r2SCAN on HSE06 geometries run on rock salt magnesium oxide, nickel incorporated on the magnesium sublattice, charge -1, spin 1/2, about D2h symmetry, nucleus: Mg with 6 O at 2.05 to 2.11 Å, 4.2 Å from the atom with the most spin, mean of 2 alike (remark: the isotropic part lacks core polarization) finished: isotropic HFCC of magnesium-25 = -1.90 MHz, b(²⁵Mg) = (A∥ − a)/2 = -0.19 MHz